Computed values

Calculations on gaseous Mo(CO)5(N2)⁻ (doublet, in loosely held pieces, anion of: pentacarbonyl(dinitrogen)molybdenum) with ωB97X-D3(BJ) yield a shortest Mo-C distance of 1.935 Å and a shortest Mo-N distance of 4.569 Å. Calculations on the dissociation of PtO(acac)* into Pt(acac)* and O* on Pt(111) (acac: acetylacetonate) with rev-vdW-DF2 (remark: this method missed its lab check) yield an activation barrier from the adsorbed reactant of 0.65 eV. Calculations on the reaction aniline → NHPh* + H* (by N-H scission) on hydroxylated monoclinic ZrO2(-111) with 4.5 bridging OH nm⁻² (1.33 nm² of surface per supercell) with r2SCAN+rVV10 yield a H-O distance at the transition state (a bond that the reaction forms) of 1.16 Å, a N-Zr distance at the transition state (a bond that the reaction forms) of 2.32 Å, a N-H distance at the transition state (a bond that the reaction breaks) of 1.40 Å and a lower bound on the transition state's imaginary frequency of 569 cm-1. Calculations on an F atom (bonded to Mo; F-Mo 1.87 Å) of intact adsorbed MoF6 on pristine NiAl(110) (1.08 nm⁻² coverage) with r2SCAN ΔSCF on r2SCAN+rVV10 geometries (remark: its lab check passed, but had no case like this; partly dissociated, with a bond stretched by over 18%) yield a core-level F 1s binding energy (from the Fermi level, calibrated to one measured line) of 683.09 eV. With rev-vdW-DF2, we obtain for Hf(NH3)F on Hf/N-terminated HfN(100) (remark: the program warned about an electronic state) a net Bader charge on the adsorbate of 0.10 e, a work function change on adsorption (one adsorbate per 1.03 nm²) of -0.67 eV and a highest harmonic wavenumber of the adsorbate of 3335 cm-1. With ωB97X-D3(BJ), we obtain for the transition state of the gas-phase protolysis NiCp2 + N2H4 → Ni(NH2NH)Cp + CpH (singlet pathway) a Ni-C distance (breaking bond) of 2.17 Å, a Ni-C Mayer bond order (breaking bond) of 0.88, a H-N distance (breaking bond) of 1.50 Å, a H-N Mayer bond order (breaking bond) of 0.24, a Ni-N distance (forming bond) of 1.86 Å and a Ni-N Mayer bond order (forming bond) of 0.85. Calculations on the Be + S system (two neutral atoms in free space) (pair energy minus the sum of the isolated-atom energies, lowest state found) with scalar-relativistic r2SCAN (remark: not checked against measurements) yield an interaction energy (0.7 Å apart) of 73.81 eV, an interaction energy (0.8 Å apart) of 49.12 eV, an interaction energy (0.9 Å apart) of 32.97 eV, an interaction energy (1 Å apart) of 21.07 eV, an interaction energy (1.1 Å apart) of 12.14 eV and an interaction energy (1.2 Å apart) of 5.821 eV. With RPBE//rev-vdW-DF2, we obtain for Si loss from SiC(CH3)(NCH3)2* to give Me-amd* + Si* on the Ir(111) facet (Me-amd: N,N'-dimethylacetamidinate) (remark: no saddle was found on the path) an energy of the proposed path's top above the adsorbed reactant of 0.00 eV. With r2SCAN meta-GGA, we obtain for an O atom (bonded to 4 In; 2.90 Å from the defect) at an O vacancy (charge 0; the missing O was bonded to 3 In; nearest metals In at 1.6 Å, In at 2.0 Å, In at 2.3 Å, In at 3.6 Å and In at 3.6 Å) in amorphous In-Zn oxide (In:Zn = 2:1) (remark: such values missed their lab check; a learned potential made the glass; it may ionize in a larger cell) a quadrupole coupling C_Q of ¹⁷O of 2.16 MHz and a field-gradient asymmetry η of 0.50. Calculations on the gas-phase dissociative ionization e⁻ + Et2S → CH3CH2S⁺ (rearranged) + C2H5 + 2 e⁻ (parent molecule: diethyl sulfide) with CCSD(T)//ωB97X-D3(BJ) (remark: not checked against measurements) yield a thermochemical threshold energy at 0 K of 10.26 eV. Calculations on the elementary step C2H4* + * → CH2CH* + H* on Ru(0001) with harmonic transition-state theory on rev-vdW-DF2 (remark: this method missed its lab check on barriers) yield a log10 of the forward rate constant in s⁻¹ (200 °C) of 11.2, a log10 of the forward rate constant in s⁻¹ (300 °C) of 11.6, a log10 of the forward rate constant in s⁻¹ (400 °C) of 11.8, a log10 of the backward rate constant in s⁻¹ (300 °C, per site at unit coverages) of 7.9 and a log10 of the reaction probability per collision from the gas (300 °C) of 0.0. Calculations on a Mo atom (bonded to 2 O and 2 Cl, and to Ge of the surface) of intact adsorbed MoO2Cl2 on clean Ge(100)-p(2×2) with buckled dimers (0.78 nm⁻² coverage) with PBEsol ΔSCF on r2SCAN+rVV10 geometries (remark: not checked against measurements; less sure, as electrons probably drifted into a level that the hole pulls down; less sure for a transition metal in a compound) yield a core-level Mo 3d5/2 binding-energy shift (relative to Mo bonded to 2 O and 2 Cl in gaseous MoO2Cl2) of -4.12 eV. With r2SCAN meta-GGA, we obtain for Mg-Si co-doped wurtzite GaN with 16.7% Mg and 16.7% Si on the cation sites ((0001) film, -2% epitaxial strain, one Ga32Mg8Si8N48 SQS supercell, single-domain state) (remark: not checked against measurements) an elastic constant C11 of 376 GPa, an elastic constant C12 of 156 GPa, an elastic constant C13 of 102 GPa, an elastic constant C33 of 398 GPa and an elastic constant C44 of 90 GPa. Calculations on the overall reaction WF6 (g) + 3H2 (g) → W (s) + 6HF (g) with ωB97M-V with measured sublimation enthalpies (remark: this method missed its lab check) yield a reaction enthalpy at 298 K of 1.78 eV. With r2SCAN on r2SCAN+rVV10 geometries, we obtain for one Xe atom in borophosphosilicate glass with three B and two P to 14 Si (modelled as Si28B6P4O75) (at one cell's lowest site, centred 2.86 Å from the nearest atom of the undisturbed glass, closest contact Xe to O 3.22 Å) (remark: not checked against measurements; the glass is a bond-switching model) a solution energy (from the free gas, negative if bound) of 0.37 eV. Calculations on O2 adsorbed on Cu(111) with detailed balance with unit sticking on rev-vdW-DF2 (remark: this method missed its lab check on binding energies) yield a log10 of the desorption rate constant in s⁻¹ (200 °C) of 6.3, a log10 of the desorption rate constant in s⁻¹ (300 °C) of 8.0 and a log10 of the desorption rate constant in s⁻¹ (400 °C) of 9.2.